## hexagonal Sb2Te
r²SCAN+D4 results
theoretical density: 6.41 g/cm3
decomposition energy ΔE_d (compound minus competing phases): 7 meV/atom
density of states at the Fermi level: 0.05 per eV per atom

## MgTeO4 (P21/c, no. 14), element: O
r2SCAN results
surface V_O formation energy: 0.57 eV

## Ti4As3 (I-43d, no. 220), face: (1 0 0), rich: As
r2SCAN results
E_surf of the energetically preferred (100) termination in the As-rich limit: 1.05 J/m2

## Al16Rh7Sc6 (Fm-3m, no. 225), (211) slab
r²SCAN+rVV10 results
γ_surf: 2.0 J/m2

## AgCuHgGeTe4 (I-4)
TASK results
theoretical E_gap: 0.3 eV

## In6Bi17AsO36 (P1, no. 1)
r²SCANh results
bandgap calculated with spin–orbit coupling (SOC): 2.94 eV
theoretical density: 8.26 g/cm3

## Sn4In7Sr3 (Immm, no. 71)
r²SCAN+rVV10 results
net spin moment: 0.0 μB per atom

## Ba8Ta7O24 (P3m1), neutral O vacancy
r2SCAN results
net magnetic moment of the vacancy supercell relative to the pristine supercell: 0.55 μB

## Mn2Nd2BaO7 (I4/mmm, no. 139)
r2SCAN results
remark: 4f moments left out; the magnetic order is undecided
net spin moment: 0.7 μB per atom

## Mg2Li3SbO6 (C2/m, no. 12)
HSE06 results
theoretical E_gap: 5.8 eV

## NbTi4O8 (Cm, no. 8)
r²SCAN+U+rVV10 results
remark: the magnetic order is undecided
net spin moment: 0.1 μB per atom

## Ti3Ba3O8 (Cmcm, no. 63)
r2SCAN results
E_form: -3.3 eV per atom

## MnK6Te4 (P63mc, no. 186)
r²SCAN+rVV10 results
E_form: -1.2 eV per atom

## Ag8Hg4Ge3VO16 (Cm), (20-1) surface
r2SCAN results
remark: perhaps lowered by a distortion
γ_surf: 0.5 J/m2

## ordered ZnSe0.75S0.25 (P-43m, no. 215)
the study of doping limits (r²SCAN+rVV10, against HSE06's band edges) results
p-type dopability limit above the valence band edge: -0.48 eV
n-type doping limit below the conduction band minimum: 0.00 eV

## BaLi2S2 (P-3m1, no. 164)
DD-RSH-CAM with spin-orbit coupling results
theoretical energy by which the lowest direct gap exceeds the band gap with the DD-RSH-CAM functional: 0.37 eV

## Cr2Nb2C3 (R-3m, no. 166), NM calculation
r²SCAN+rVV10 results
E_form: -0.3 eV per atom

## In2CdCu2Se5 (Cm, no. 8)
r²SCAN+rVV10 results
incompressibility: 62 GPa

## Pd5Ti (Cmmm, no. 65)
r2SCAN results
net spin moment: 0.0 μB per atom

## InOF (Fddd)
HSE06 results
theoretical E_g^dir: 3.11 eV
bandgap calculated with spin–orbit coupling (SOC): 3.12 eV

## SnHg2Se4 (I-4, no. 82)
an optimally tuned hybrid with spin-orbit coupling results
theoretical E_gap: 1.0 eV

## Ga5As3Te3 (Pc)
the study of doping limits (r²SCAN, against HSE06's band edges) results
p-type dopability limit above the valence band edge: -0.28 eV
n-type doping limit below the conduction band minimum: -0.04 eV
larger of the n-type and p-type doping limits: -0.04 eV

## SiSe2 (silicon diselenide) (P21/c, no. 14), Sn replacing Se
r²SCAN+rVV10, against HSE06's band edges results
donor depth below E_c: 2.32 eV
acceptor level position above E_v: 2.40 eV
depth of the deepest CTL from the closest band edge: 0.92 eV
defect emission peak energy: 1.91 eV
classical energy barrier to non-radiative capture at the defect: 2.18 eV

## Nb12Ga3SbO36 (Cm, no. 8)
r²SCANh results
E_form: -2.6 eV per atom